Calculated properties

AM05 run on Al2In2Se3Te3, neutral antisite Te on the Se sublattice (next to 1 Al and 2 In) in a sheet, periodic cell with 20 atoms (remark: doubtful) finished: valence band maximum below the vacuum level = 5.15 eV
DFT (PBE) run on Zn5S3SeTe [Imm2], (100) surface, 8.0 Å film finished: valence band maximum below the vacuum level = 5.19 eV
HSE06@PBE run on CaLi2SiO4(100) [I-42m, #121], t_film = 10.1 Å (remark: doubtful: the cell may not be fully relaxed) finished: valence band maximum below the vacuum level = 8.15 eV
HSE06 hybrid DFT run on ZnCdTe2(11-20) [P3m1, #156], t_film = 9.0 Å finished: valence band maximum below the vacuum level = 5.92 eV
r2SCAN meta-GGA run on GeSi3(001) [C2/m, #12], 13.4-Å-thick slab passivated with hydrogen finished: valence band maximum below the vacuum level = 4.90 eV
PBE0@PBE run on In2TeS [Pmn21], (100) surface, 8.4 Å film finished: valence band maximum below the vacuum level = 6.05 eV
PBE+D3(BJ) run on GeSiAs2O [Cc], (010) surface, 12.7 Å film finished: valence band maximum below the vacuum level = 5.16 eV
DFT (PBEsol) run on ScLaO3(10-10) [P63/mmc, #194], t_film = 9.7 Å finished: valence band maximum below the vacuum level = 5.36 eV